Simulation summary

Cr2SeTe (P-6m2); PBE; electronic DOS in a window of about ±0.2 eV centered on the Fermi energy: 0.495 states/eV per atom; Fermi-surface average of v_F: 3.280 10⁵ m/s; spin polarization ratio near the Fermi energy: 57.12 %; highest spin moment of any atom: 3.613 μB
CsB2C6 (Amm2); PW91; electronic DOS in a window of about ±0.2 eV centered on the Fermi energy: 0.234 states/eV per atom